Simulation summary

1. Cs4Te3Se in Cmmm: r2SCAN+rVV10 G 10 GPa, E 24 GPa
2. ThAl2Si2 in P-3m1: r²SCAN G 38 GPa, E 100 GPa
3. TiTa3O6 in R-3: r²SCAN G 84 GPa, E 216 GPa
4. Ga7Al7O18 in R32: r2SCAN+rVV10 G 41 GPa, E 112 GPa
5. Li5Zn2N3 in R3m: r²SCAN G 59 GPa, E 145 GPa
6. Cs2MgBr4 in I4/mmm: r2SCAN+rVV10 G 7 GPa, E 19 GPa
7. Ba3Bi2O8 in R-3m: r²SCAN G 21 GPa, E 56 GPa
8. Hf5Ge2Si3O20 in I41/amd: r²SCAN G 105 GPa, E 274 GPa
9. CaSc4InN3 in Cmcm: r²SCAN G 48 GPa, E 122 GPa
10. Ru2ZnSi in Fm-3m: r²SCAN G 107 GPa, E 281 GPa
11. CaPrGe3 in Cmcm: r²SCAN G 28 GPa, E 73 GPa
12. CsRu4GaAl2Ge in P4/nmm: r2SCAN+rVV10 G 41 GPa, E 100 GPa